Computed values

When AlCu3O6Y2 (No. 12) is calculated with HSE06 hybrid DFT, the crystal density is 5.086 g/cm^3, the mean nearest-neighbor separation is 1.916 Å, the a-axis length is 5.716 Å, the b is 9.915 Å, the cell length c is 5.981 Å and the ∠(a, c) of the conventional cell is 108.8 °.
We ran r2SCAN meta-GGA on InZr3 (No. 223) and found that its near-Fermi-level density of states (DOS, window half-width ≈ 0.2 eV) is 1.072 states/eV per atom, its G_VRH is 53.77 GPa, its aggregate Young's modulus Y (VRH) is 137.1 GPa, its elastic stiffness constant C11 is 192.6 GPa, its elastic stiffness constant C12 is 55.69 GPa and its elastic stiffness constant C44 is 45.73 GPa.
When Mo2Nb4Ti3 (No. 164) is calculated with MACE-MPA-0 (machine-learned potential), the average volume per atom is 17.1 A^3/atom.
When CsK2P (Fm-3m) is calculated with PBEsol+D3(BJ)-ATM, the electron effective mass m* is 0.36 m_0.
We ran r2SCAN+D3(BJ)-ATM on NbO6ScSr2 (No. 225) and found that its softest optical mode frequency at q = 0 (negative if unstable) is -153.6 cm⁻¹, its average high-frequency dielectric constant is 4.486, its static refractive index n(0) averaged over directions is 2.118 and its signed birefringence (nε − nω) is 0.000.
When Ni3In (P63/mmc) (+3% biaxial strain in the (11-20) plane) is calculated with PET-OMat-S (machine-learned potential), the average volume per atom is 13.4 A^3/atom.
When LaPPd (No. 187) is calculated with GGA-PBEsol, the elastic stiffness constant C13 is 64.56 GPa, the elastic stiffness constant C33 is 155.2 GPa, the elastic stiffness constant C44 is 43.67 GPa, the ħω_p (directional average) is 2.462 eV, the ab-plane unscreened plasma frequency is 2.618 eV and the free-carrier plasma energy in the c direction is 2.115 eV.
We ran PBEsol+DMFT on tetragonal Fe2B (I4/mcm) and found that its theoretical energy gap is 0.00 eV. As measured, it has a band gap of 0 eV (a metal, no gap).
When NSc3 (No. 193) is calculated with HSE06 hybrid DFT (remark: doubtful: it includes the strain energy of another functional's geometry), the formation energy is -0.94 eV/atom.
When Ba2Ca7Mg2Sr (No. 107) is calculated with HSE06 hybrid DFT, the theoretical energy gap is 0.00 eV.
We ran BLYP on N3Nb2Zr (No. 187) and found that its theoretical energy gap is 0.00 eV.
When Ag3Co2 (No. 166) is calculated with GGA-PBEsol, the formation energy is 0.39 eV/atom.
We ran PET-MAD-S 1.6 (machine-learned potential) on Ga2STe (No. 160) (remark: doubtful: it relaxed to a cell whose proportions differ from the given one's by over 8%) and found that its G_VRH is 11.65 GPa, its aggregate Young's modulus Y (VRH) is 31.26 GPa, its elastic stiffness constant C11 is 71.67 GPa, its elastic stiffness constant C12 is 40.35 GPa, its elastic stiffness constant C13 is 14.14 GPa and its elastic stiffness constant C33 is 39.75 GPa.
We ran PET-OMat-S (machine-learned potential) on HgMg2Te5Zn2 (No. 160) and found that its formation energy is -0.56 eV/atom.
When AlIrTiZn (No. 216) is calculated with HSE06 hybrid DFT, the theoretical energy gap is 0.71 eV.
We ran DFT-LDA on Cd3HgS3Te (P3m1) and found that its theoretical energy gap is 0.00 eV.